Calculated properties

V_S–N complex near the a-SiO2/1L-MoS2 interface, interface 1, 1.5 Å deep in the monolayer MoS2 by HSE06+D3(BJ) (remark: one site in one model; a broken-symmetry spin state; not checked against measurements) → N binding energy at fixed charge state q = -1 (free-atom reference, positive = bound) 6.50 eV, energy to remove the bound N as a free atom, with E_F at the CBM of monolayer MoS2 6.50 eV